Q: What does r2SCAN+rVV10 give for CuAu(101) on Al2O3(100) (β-gallia structure)?
A: The interface distance d_int is 2.58 angstrom.

Q: What does r2SCAN give for an amorphous Ge0.7Hf0.3O2/MoTe2 monolayer stack (remark: a learned potential made the glass; this method failed its lab check)?
A: The dielectric layer mass density is 4.698 g/cm3 and the gate dielectric optical permittivity ε_opt is 2.821.

Q: What does r2SCAN+rVV10 with HSE06 band edges give for hexagonal PtSb (10-10) on an orthorhombic LiC (011) substrate (remark: this method failed a lab check: a barrier's change between two metals on one substrate)?
A: The Schottky barrier Φn is 1.82 eV and the Schottky barrier Φp is 2.83 eV.

Task: estimate the r2SCAN+rVV10 with HSE06 band edges result for CuPd(110) on Ta2O5(100) (B-type pentoxide structure).
Answer: Schottky barrier Φn 0.90 eV

Q: What does HSE06 give for Ge in place of Ga at the interface of ErAs(001) on GaAs(001), ending in As (1.56×10¹⁴ per cm²) (remark: the Fermi level reaches a band edge; a lone dopant may differ; an idealized interface; the same calculation in r2SCAN failed its lab check on Si and Ge)?
A: The n-type Schottky barrier ΦBn is 0.77 eV and the p-type SBH is 0.58 eV.

Task: estimate the r2SCAN with HSE06 band edges result for Na deposited on CdS (0001) (remark: this method failed a lab check: a barrier's change between two contacts on one III–V crystal; this method failed a lab check: a barrier's change between two nitrides or other such compounds on Si or Ge).
Answer: Schottky barrier Φn -0.45 eV and Schottky barrier Φp 2.61 eV

Task: estimate the r2SCAN+rVV10 with HSE06 band edges result for hexagonal Tc (10-11) on an orthorhombic YF3 (010) substrate (remark: this method failed a lab check: a barrier's change between two metals on one substrate).
Answer: Schottky barrier Φn 3.43 eV and Schottky barrier Φp 6.88 eV

Q: What does r2SCAN+rVV10 give for a film of C15 ScNi2 (111) on hexagonal YGa2 (0001)?
A: The separation work is 3.29 J m-2, the shortest interatomic distance across the interface is 2.41 angstrom and the work function of ScNi2 minus that of YGa2 is 0.40 eV.

Q: What does r2SCAN+rVV10 give for a film of hexagonal Ti5Si3 (10-10) on monoclinic Mg3P2O8 (011) (remark: this method failed a lab check: work of separation)?
A: The separation work is 1.19 J m-2.

Task: estimate the r2SCAN+rVV10 result for a film of rutile RuO2 (110) on cubic ZrN (100).
Answer: separation work 3.91 J m-2, shortest interatomic distance across the interface 2.11 angstrom and work function of RuO2 minus that of ZrN 3.42 eV

Task: estimate the r2SCAN+rVV10 result for a film of hexagonal MoTe2 (0001) on tetragonal MgSiAs2 (100).
Answer: separation work 0.38 J m-2, shortest interatomic distance across the interface 3.10 angstrom and interfacial dipole shift -0.19 eV

Q: What does r2SCAN+rVV10 give for Na(110) on HfN(001) (rock salt structure)?
A: The ideal work of separation (W_sep) is 0.84 J m-2, the Wad (capped at 2γ_metal) is 0.53 J m-2, the equilibrium wetting angle θeq is 0 deg and the interface distance d_int is 2.86 angstrom.

Q: What does r2SCAN give for MoSi2 deposited on Ga2AsSb (001)?
A: The interface energy is 1.79 J m-2.

Q: What does r2SCAN+rVV10 give for a film of tetragonal ZrO2 (001) on bcc W (100) (remark: this method missed its lab check)?
A: The film's out-of-plane static permittivity is 17.5.

Task: estimate the r2SCAN+rVV10 with HSE06 band edges result for Ta (110)/B-type pentoxide-type Ta2O5 (110).
Answer: Schottky barrier Φn 0.67 eV
In the lab, Ta on Ta2O5 shows a Schottky barrier for electrons of 1.5 eV (passive film grown on the metal, in electrolyte, internal photoemission).

Task: estimate the r2SCAN result for ZrNi2Si2 deposited on AlGaN2 (10-10).
Answer: interface energy 1.72 J m-2